DFT results

tungsten monocarbide in P-6m2, vacancy-mediated Pd diffusion, on C's site, paired with a vacancy of C / DFT-r2SCAN (remark: not checked against measurements; the host rearranges differently round the pair and the lone vacancy) / solute-vacancy binding energy (positive if they attract) 0.72 eV
Al<sub>3</sub>Ni<sub>2</sub> in P-3m1, vacancy-mediated Pd diffusion, on Ni's site, paired with a vacancy of Ni / RPBE on r2SCAN geometries (remark: not checked against measurements) / solute-vacancy binding energy (positive if they attract) 0.04 eV
niobium diboride in P6/mmm, vacancy-mediated Cr diffusion, on Nb's site, paired with a vacancy of Nb / optB86b-vdW on r2SCAN geometries (remark: not checked against measurements) / solute-vacancy binding energy (positive if they attract) -0.01 eV
hafnium diboride in P6/mmm, vacancy-mediated Re diffusion, on Hf's site, paired with a vacancy of Hf / optB86b-vdW on r2SCAN geometries (remark: not checked against measurements; may not be converged with the cell's size) / solute-vacancy binding energy (positive if they attract) 0.79 eV
N<sub>3</sub>Nb<sub>4</sub> in I4/mmm, vacancy-mediated Fe diffusion, on Nb's site, paired with a vacancy of Nb / optB86b-vdW on r2SCAN geometries (remark: not checked against measurements) / solute-vacancy binding energy (positive if they attract) 0.03 eV
NiAl in Pm-3m, K migration by the vacancy mechanism, on Ni's site, paired with a vacancy of Ni / RPBE on r2SCAN geometries (remark: not checked against measurements; may not be converged with the cell's size) / solute-vacancy binding energy (positive if they attract) 0.26 eV